First-principles data

With PBE+D3(BJ), we obtain for tellurium trioxide in R-3c (pressure: 10 GPa) a lowest optical phonon at the zone centre (negative if imaginary) of 166.9 cm⁻¹.

Calculations on ordered InP₀.₅As₀.₅ in P-4m2 with DFT (PBE) yield a lowest optical phonon at the zone centre (negative if imaginary) of 58.19 cm⁻¹.

Calculations on RuIr in P4/mmm (strained +0.75% in shear between [001] and [110]) with revPBE yield a lowest optical phonon at the zone centre (negative if imaginary) of 135.6 cm⁻¹.

Calculations on Pt₂Bi in P4/nmm with SevenNet-l3i5 (machine-learned potential) (remark: doubtful: it relaxed to a cell whose proportions differ from the given one's by over 8%) yield a lowest optical phonon at the zone centre (negative if imaginary) of 44.52 cm⁻¹.

With r2SCAN meta-GGA, we obtain for 2H-aluminum nitride (-0.8% [0001] uniaxial strain) a lowest optical phonon at the zone centre (negative if imaginary) of 252.6 cm⁻¹.

Calculations on Cu4Co3Ni in P4/mmm with MACE-MPA-0 (machine-learned potential) yield a lowest optical phonon at the zone centre (negative if imaginary) of 74.86 cm⁻¹.

With rigid-ion Morse (force field), we obtain for ordered Sn₀.₅Si₀.₅O₂ in F-43m a lowest optical phonon at the zone centre (negative if imaginary) of 76.52 cm⁻¹.

Calculations on wurtzite indium antimonide in P6₃mc with DFT (PBEsol) yield a lowest optical phonon at the zone centre (negative if imaginary) of 26.86 cm⁻¹.

With PET-OMAD-S (machine-learned potential), we obtain for Ag3Cu3Sn2 in Pm a lowest optical phonon at the zone centre (negative if imaginary) of 62.26 cm⁻¹.

With SevenNet-l3i5 (machine-learned potential), we obtain for Hf₂GeO₆ in Immm a lowest optical phonon at the zone centre (negative if imaginary) of -240.2 cm⁻¹.

With r2SCAN meta-GGA, we obtain for zinc-blende mercury selenide in F-43m ((001)-plane biaxial strain: +1.2%) a lowest optical phonon at the zone centre (negative if imaginary) of 110.5 cm⁻¹.

With GFN1-xTB (tight binding), we obtain for α-titanium in P6₃/mmc ((0001)-plane biaxial strain: +1%) a lowest optical phonon at the zone centre (negative if imaginary) of 153.7 cm⁻¹.